First-principles data

An O atom (bonded to 3 Ga; 3.66 Å from the defect) at an O vacancy holding two H (charge +2; as one H on metal and a hydroxyl; the missing O was bonded to 2 In and 1 Ga; nearest metals Ga at 1.8 Å, In at 2.1 Å, In at 3.0 Å, Ga at 3.7 Å and Ga at 3.7 Å) in InGaZnO4 in the amorphous state was studied in r2SCAN (remark: not checked against measurements; a learned potential made the glass; without the cell's charged background, about 0.2 eV higher per unit of positive charge; with the core hole its sign may differ), where its initial-state O 1s core-level shift (CLS) from the mean O binding energy in the defect-free film equals 0.73 eV and its defect-induced initial-state shift in the O 1s binding energy of the same atom equals -0.01 eV.

Within r2SCAN, an O atom (neighbours Zn at 1.95 Å (which has 4 O), In at 2.11 Å (5 O), In at 2.15 Å (6 O), In at 2.20 Å (6 O); 2.27 Å from the defect) at an O vacancy holding one H (charge +1; as H on metal; the missing O was bonded to 1 In and 3 Zn; nearest metals Zn at 2.0 Å, Zn at 2.1 Å, Zn at 2.4 Å, In at 2.5 Å and In at 3.0 Å) in amorphous multicomponent oxide with In, Ga and Zn cations in a mole ratio of 3:1:1 (remark: not checked against measurements; a learned potential made the glass; without the cell's charged background, about 0.2 eV higher per unit of positive charge; with the core hole its sign may differ) is found to have an initial-state O 1s core-level shift (CLS) from the mean O binding energy in the defect-free film of 0.48 eV and a defect-induced initial-state shift in the O 1s binding energy of the same atom of 0.89 eV.

An O atom (bonded to 1 In, 1 Ga and 2 Zn; 3.19 Å from the defect) at an O vacancy (charge +2; the missing O was bonded to 2 Ga and 1 Zn; nearest metals Zn at 2.6 Å, Ga at 3.0 Å, Zn at 3.1 Å, Ga at 3.1 Å and In at 3.1 Å) in amorphous multicomponent oxide with In, Ga and Zn cations in a mole ratio of 1:1:4 was studied in r2SCAN (remark: not checked against measurements; a learned potential made the glass; includes a lasting rearrangement of the glass; without the cell's charged background, about 0.2 eV higher per unit of positive charge; with the core hole its sign may differ), where its initial-state O 1s core-level shift (CLS) from the mean O binding energy in the defect-free film equals 0.80 eV and its defect-induced initial-state shift in the O 1s binding energy of the same atom equals 0.05 eV.

An O atom (neighbours Ga at 1.87 Å (which has 4 O), Ga at 1.89 Å (4 O), Zn at 1.90 Å (4 O); 2.84 Å from the defect) at an O vacancy holding one H (charge +1; as H on metal; the missing O was bonded to 3 Ga; nearest metals Ga at 1.7 Å, Ga at 2.0 Å, Ga at 2.7 Å, Zn at 3.2 Å and Zn at 3.2 Å) in amorphous Ga-Zn oxide (Ga:Zn = 1:1) was studied in r2SCAN (remark: not checked against measurements; a learned potential made the glass; without the cell's charged background, about 0.2 eV higher per unit of positive charge; with the core hole its sign may differ), where its initial-state O 1s core-level shift (CLS) from the mean O binding energy in the defect-free film equals -0.04 eV and its defect-induced initial-state shift in the O 1s binding energy of the same atom equals -0.31 eV.

An O atom (bonded to 1 In and 2 Ga; to 1 In and 3 Ga without the defect; 2.73 Å from the defect) at an O vacancy holding one H (charge +1; as H on metal; the missing O was bonded to 3 Ga; nearest metals Ga at 1.8 Å, Ga at 2.3 Å, Ga at 2.8 Å, Ga at 3.0 Å and Ga at 3.1 Å) in amorphous In-Ga-Zn oxide (In:Ga:Zn = 1:4:1) was studied in r2SCAN (remark: not checked against measurements; a learned potential made the glass; without the cell's charged background, about 0.2 eV higher per unit of positive charge; with the core hole its sign may differ), where its initial-state O 1s core-level shift (CLS) from the mean O binding energy in the defect-free film equals 0.38 eV and its defect-induced initial-state shift in the O 1s binding energy of the same atom equals -0.12 eV.

Within r2SCAN, an O atom (bonded to 1 In, 1 Ga and 1 Zn; 3.60 Å from the defect) at an O vacancy holding one H (charge +1; as H on metal; the missing O was bonded to 2 In and 1 Zn; nearest metals In at 1.9 Å, Zn at 2.3 Å, In at 2.6 Å, Ga at 2.9 Å and Ga at 3.3 Å) in amorphous multicomponent oxide with In, Ga and Zn cations in a mole ratio of 3:2:1 (remark: not checked against measurements; a learned potential made the glass; includes a lasting rearrangement of the glass; without the cell's charged background, about 0.2 eV higher per unit of positive charge; with the core hole its sign may differ) is found to have an initial-state O 1s core-level shift (CLS) from the mean O binding energy in the defect-free film of -0.35 eV and a defect-induced initial-state shift in the O 1s binding energy of the same atom of 0.05 eV.

An O atom (bonded to 4 Zn; 3.84 Å from the defect) at an O vacancy (charge +2; the missing O was bonded to 4 Zn; nearest metals Zn at 2.3 Å, Zn at 2.7 Å, Zn at 2.8 Å, Zn at 3.4 Å and Zn at 3.7 Å) in amorphous gallium zinc oxide with an atomic Ga:Zn ratio of 1:5 was studied in r2SCAN (remark: not checked against measurements; a learned potential made the glass; without the cell's charged background, about 0.2 eV higher per unit of positive charge; with the core hole its sign may differ), where its initial-state O 1s core-level shift (CLS) from the mean O binding energy in the defect-free film equals 0.18 eV and its defect-induced initial-state shift in the O 1s binding energy of the same atom equals -0.29 eV.

Within r2SCAN, interstitial H (charge -1) in amorphous multicomponent oxide with In, Ga and Zn cations in a mole ratio of 1:3:2 (remark: not checked against measurements; a learned potential made the glass; without the cell's charged background, about 0.2 eV higher per unit of positive charge; with the core hole its sign may differ; some sites aren't minima in HSE06; some sites include a lasting rearrangement of the glass; most sites probably have a lower form) is found to have an initial-state O 1s binding energy shift (averaged over O atoms within 4 Å of the defect, relative to the same atoms in the defect-free structure, mean of 20 sites) of -0.10 eV, an initial-state O 1s BE shift (avg. over O within 4 Å of the defect vs. same atoms without it, min. of 20 sites) of -0.26 eV and an initial-state O 1s ⟨EB(with defect) − EB(without defect)⟩ over the same O atoms within 4 Å of the defect (maximum of 20 sites) of 0.03 eV.

An O atom (bonded to 2 In and 3 Zn; 2.81 Å from the defect) at interstitial H (charge -1; as H on metal; nearest metals Zn at 1.5 Å, In at 2.2 Å, Zn at 2.5 Å, In at 2.6 Å and Zn at 2.8 Å) in amorphous In-Zn oxide (In:Zn = 1:2) was studied in r2SCAN (remark: not checked against measurements; a learned potential made the glass; usually not the lowest form at this charge; includes a lasting rearrangement of the glass; without the cell's charged background, about 0.2 eV higher per unit of positive charge; with the core hole its sign may differ), where its initial-state O 1s core-level shift (CLS) from the mean O binding energy in the defect-free film equals 0.07 eV and its defect-induced initial-state shift in the O 1s binding energy of the same atom equals 0.05 eV.

Within r2SCAN, an O atom (bonded to 4 Zn; 2.97 Å from the defect) at an O vacancy (charge +2; the missing O was bonded to 3 In and 2 Zn; nearest metals In at 2.5 Å, In at 2.5 Å, Zn at 2.5 Å, In at 2.6 Å and Zn at 2.7 Å) in amorphous indium zinc oxide with an atomic In:Zn ratio of 1:5 (remark: not checked against measurements; a learned potential made the glass; without the cell's charged background, about 0.2 eV higher per unit of positive charge; with the core hole its sign may differ) is found to have an initial-state O 1s core-level shift (CLS) from the mean O binding energy in the defect-free film of -0.01 eV and a defect-induced initial-state shift in the O 1s binding energy of the same atom of 0.50 eV.

An O atom (bonded to 2 In; 3.74 Å from the defect) at an O vacancy holding one H (charge +1; as H on metal; the missing O was bonded to 3 In; nearest metals In at 2.0 Å, In at 2.1 Å, In at 2.5 Å, Ga at 3.2 Å and In at 3.5 Å) in amorphous indium gallium oxide with an atomic In:Ga ratio of 1:1 was studied in r2SCAN (remark: not checked against measurements; a learned potential made the glass; without the cell's charged background, about 0.2 eV higher per unit of positive charge; with the core hole its sign may differ), where its initial-state O 1s core-level shift (CLS) from the mean O binding energy in the defect-free film equals -1.07 eV and its defect-induced initial-state shift in the O 1s binding energy of the same atom equals 0.02 eV.

An O atom (bonded to 1 In and 3 Zn; to 1 In and 2 Zn without the defect; 3.02 Å from the defect) at an O vacancy (charge 0; the missing O was bonded to 3 In and 1 Zn; nearest metals In at 2.0 Å, In at 2.4 Å, Zn at 2.6 Å, In at 2.8 Å and Zn at 3.4 Å) in amorphous indium zinc oxide with an atomic In:Zn ratio of 1:1 was studied in r2SCAN (remark: not checked against measurements; a learned potential made the glass; with the core hole its sign may differ), where its initial-state O 1s core-level shift (CLS) from the mean O binding energy in the defect-free film equals 0.40 eV and its defect-induced initial-state shift in the O 1s binding energy of the same atom equals 0.74 eV.

An O atom (of a hydroxyl; neighbours Zn at 2.02 Å (which has 5 O), Zn at 2.03 Å (4 O), In at 2.45 Å (6 O); H at 0.973 Å; 0.97 Å from the defect) at interstitial H (charge +1; as a hydroxyl; nearest metals Zn at 2.4 Å, In at 2.5 Å, Zn at 2.5 Å, In at 2.6 Å and In at 2.6 Å) in amorphous In-Ga-Zn oxide (In:Ga:Zn = 4:2:3) was studied in r2SCAN (remark: not checked against measurements; a learned potential made the glass; without the cell's charged background, about 0.2 eV higher per unit of positive charge; with the core hole its sign may differ), where its initial-state O 1s core-level shift (CLS) from the mean O binding energy in the defect-free film equals 0.89 eV and its defect-induced initial-state shift in the O 1s binding energy of the same atom equals 1.42 eV.

Within r2SCAN, an O atom (bonded to 2 In and 1 Ga; 2.94 Å from the defect) at interstitial H (charge +1; as a hydroxyl; nearest metals Ga at 2.4 Å, In at 2.7 Å, In at 2.8 Å, Ga at 2.9 Å and Zn at 3.0 Å) in amorphous multicomponent oxide with In, Ga and Zn cations in a mole ratio of 2:1:1 (remark: not checked against measurements; a learned potential made the glass; without the cell's charged background, about 0.2 eV higher per unit of positive charge; with the core hole its sign may differ) is found to have an initial-state O 1s core-level shift (CLS) from the mean O binding energy in the defect-free film of -0.07 eV and a defect-induced initial-state shift in the O 1s binding energy of the same atom of 0.11 eV.

An O atom (neighbours Ga at 1.84 Å (which has 3 O), Ga at 1.86 Å (4 O), Zn at 1.87 Å (4 O); 2.96 Å from the defect) at an O vacancy (charge 0; the missing O was bonded to 3 Ga; nearest metals Ga at 1.5 Å, Ga at 1.6 Å, Ga at 2.2 Å, Ga at 3.4 Å and Ga at 3.7 Å) in amorphous gallium zinc oxide with an atomic Ga:Zn ratio of 5:1 was studied in r2SCAN (remark: not checked against measurements; a learned potential made the glass; with the core hole its sign may differ), where its initial-state O 1s core-level shift (CLS) from the mean O binding energy in the defect-free film equals -0.02 eV and its defect-induced initial-state shift in the O 1s binding energy of the same atom equals -0.38 eV.

Within r2SCAN, an O atom (bonded to 1 In, 1 Ga and 2 Zn; 2.54 Å from the defect) at interstitial H (charge -1; as H on metal; nearest metals Ga at 1.6 Å, Ga at 2.3 Å, Zn at 2.6 Å, Zn at 3.1 Å and Zn at 3.3 Å) in amorphous multicomponent oxide with In, Ga and Zn cations in a mole ratio of 1:3:6 (remark: not checked against measurements; a learned potential made the glass; usually not the lowest form at this charge; without the cell's charged background, about 0.2 eV higher per unit of positive charge; with the core hole its sign may differ) is found to have an initial-state O 1s core-level shift (CLS) from the mean O binding energy in the defect-free film of 0.52 eV and a defect-induced initial-state shift in the O 1s binding energy of the same atom of -0.04 eV.